Calculated properties

monoclinic Na₂LaTcO₆ (P2₁)
functional: r2SCAN with independent particles and HSE06's gap
spread of the onset of absorption between polarisations: 0.06 eV
electronic permittivity by independent particles: 5.20
limiting solar efficiency of a film 500 nm thick: 8.8 %
absorption coefficient at 589 nm: 0.00 per μm

orthorhombic holmium(III) telluride (Fddd)
functional: r2SCAN+rVV10 with independent particles and HSE06's gap
spread of the onset of absorption between polarisations: 0.32 eV
electronic permittivity by independent particles: 8.52
limiting solar efficiency of a film 500 nm thick: 10.9 %
absorption coefficient at 589 nm: 1.39 per μm

rhombohedral TlLuO₂ (R3̄m)
functional: r2SCAN with independent particles and HSE06's gap
spread of the onset of absorption between polarisations: 0.39 eV
electronic permittivity by independent particles: 6.32
limiting solar efficiency of a film 500 nm thick: 17.1 %
absorption coefficient at 589 nm: 0.00 per μm

trigonal Ga₂SnS₃ (P3m1)
functional: r2SCAN+rVV10 with independent particles and HSE06's gap
spread of the onset of absorption between polarisations: 0.54 eV
electronic permittivity by independent particles: 6.65
limiting solar efficiency of a film 500 nm thick: 6.9 %
absorption coefficient at 589 nm: 0.00 per μm

Ca2FeOsO6 (Pca21)
functional: r2SCAN+U with independent particles and r2SCAN+U's gap
spread of the onset of absorption between polarisations: 0.19 eV
electronic permittivity by independent particles: 6.98
absorption coefficient at 589 nm: 21.51 per μm
limiting solar efficiency of a film 50 nm thick: 19.9 %

hexagonal Rb₂Te₂ (P6̄2m)
functional: r2SCAN+rVV10 with independent particles and HSE06's gap
spread of the onset of absorption between polarisations: 0.50 eV
electronic permittivity by independent particles: 4.31
limiting solar efficiency of a film 500 nm thick: 4.4 %
absorption coefficient at 589 nm: 0.29 per μm

triclinic Cs₆Cd₆Te₁₁ (P1), gap: HSE06, wavelength: 589, thickness: 500
functional: r2SCAN+rVV10 with independent particles and HSE06's gap
spread of the onset of absorption between polarisations: 1.41 eV
absorption coefficient at 589 nm: 1.94 per μm
limiting solar efficiency of a film 500 nm thick: 22.0 %

orthorhombic LaMoO₃ (Pnma), gap: HSE06, wavelength: 589, thickness: 500
functional: r2SCAN+U with independent particles and HSE06's gap
spread of the onset of absorption between polarisations: 0.10 eV
absorption coefficient at 589 nm: 0.00 per μm
limiting solar efficiency of a film 500 nm thick: 4.0 %
electronic permittivity by independent particles: 5.41
Abbe number: 13.0